Simulation summary

Within the study of a defect (r²SCAN+rVV10, against HSE06's band edges), Sb_{Sn} in As4BeMgSn2 (#82) is found to have an energy of formation of the defect with the Fermi energy at the gap centre, in the growth limit that favours it of 0.86 eV and a mid-gap defect formation energy minimised over sites and allowed chemical potentials of 0.69 eV. Within the study of a defect (r²SCAN, against HSE06's band edges), Cr_{P} in AgHgO4P (#43) is found to have an energy of formation of the defect with the Fermi energy at the gap centre, in the growth limit that favours it of 1.55 eV. Sr_{i} in BaBi2O6 (#162) was studied in the study of a defect (r²SCAN, against HSE06's band edges), where its energy of formation of the defect with the Fermi energy at the gap centre, in the growth limit that favours it equals 0.18 eV and its interstitial formation energy at mid-gap (elemental reference) equals -6.58 eV. Within the study of a defect (r²SCAN+rVV10, against HSE06's band edges), interstitial Al in MgCd3Te4 (P-43m) is found to have an energy of formation of the defect with the Fermi energy at the gap centre, in the growth limit that favours it of 1.94 eV and an interstitial formation energy at mid-gap (elemental reference) of 1.94 eV. Co_{i} in Bi2Mg4O9 (#165) was studied in the study of a defect (r²SCAN, against HSE06's band edges), where its energy of formation of the defect with the Fermi energy at the gap centre, in the growth limit that favours it equals 0.67 eV and its interstitial formation energy at mid-gap (elemental reference) equals -2.72 eV. Within the study of a defect (r²SCAN, against HSE06's band edges), O_{i} in Al2InP3 (#9) is found to have an energy of formation of the defect with the Fermi energy at the gap centre, in the growth limit that favours it of 2.32 eV and an interstitial formation energy at mid-gap (elemental reference) of -2.20 eV. Within the study of a defect (r²SCAN, against HSE06's band edges, with one trapped carrier's self-interaction removed), Zn_{i} in zirconium titanate (#18) is found to have an energy of formation of the defect with the Fermi energy at the gap centre, in the growth limit that favours it of -1.25 eV and an interstitial formation energy at mid-gap (elemental reference) of -1.25 eV. Bi on V's site in Zn4V2O9 (P21) was studied in the study of a defect (r²SCAN, against HSE06's band edges), where its energy of formation of the defect with the Fermi energy at the gap centre, in the growth limit that favours it equals 2.70 eV.